We ran r2SCAN+rVV10 with HSE06 band edges on Ni2Ge(001)/ZnWO4(110) (remark: this method failed a lab check: a barrier's change between two metals on one substrate) and found that its electron barrier is 1.09 eV and its hole barrier is 3.25 eV.
We ran r2SCAN+rVV10 with HSE06 band edges on TaN(10-10) [P-6m2]/CoO(100) (remark: this method failed a lab check: a barrier's change between two metals on one substrate) and found that its electron barrier is 1.88 eV and its hole barrier is 1.74 eV.
We ran r2SCAN with HSE06 band edges on the ZrSi–In2AsP(001) interface (remark: this method failed a lab check: a barrier's change between two contacts on one III–V crystal; this method failed a lab check: a barrier's change between two nitrides or other such compounds on Si or Ge) and found that its electron barrier is 0.01 eV and its hole barrier is 0.74 eV.
When the 1L-WSi2N4/TiN(110) interface is calculated with r2SCAN+rVV10 with HSE06 band edges (remark: this method failed a lab check: a barrier's change between two contacts, against spectra), the electron barrier is 0.064 eV and the hole barrier is 2.63 eV.
When Re(0001) on top of Al2O3(100) (β-gallia type) is calculated with r2SCAN+rVV10 with HSE06 band edges, the electron barrier is 2.60 eV.
When the LaGa2–SiGe(110) interface is calculated with r2SCAN with HSE06 band edges (remark: this method failed its lab check), the electron barrier is 0.64 eV and the hole barrier is 0.39 eV.
We ran r2SCAN+rVV10 with HSE06 band edges on Pr(0001)/BaCu2O2(100) (remark: this method failed a lab check: a barrier's change between two metals on one substrate; 4f levels left out) and found that its electron barrier is 0.15 eV and its hole barrier is 2.44 eV.
When Cu(111) on top of cubic perovskite-structured KMgF3(110) is calculated with r2SCAN+rVV10 with HSE06 band edges, the electron barrier is 3.50 eV.